## gas-phase dissociation HfCp(NH2)2⁺ → HfCp(NH2)⁺ + NH2
ωB97M-V//ωB97X-D3(BJ) results
remark: not checked against measurements
ΔE of dissociation at 0 K: 4.88 eV

## loss of SH from gas-phase P(SH)$_{2}$⁺ to form P(SH)⁺
ωB97M-V//ωB97X-D3(BJ) results
remark: not checked against measurements
ΔE of dissociation at 0 K: 3.68 eV

## gas-phase OH elimination from MoCl$_{4}$(OH)⁻ yielding MoCl$_{4}$⁻
ωB97M-V//ωB97X-D3(BJ) results
remark: not checked against measurements
ΔE of dissociation at 0 K: 3.63 eV

## fragmentation pathway [SeOF$_{2}$]⁺ → SeOF + [F]⁺ (gas phase)
ωB97M-V//ωB97X-D3(BJ) results
remark: not checked against measurements
ΔE of dissociation at 0 K: 9.32 eV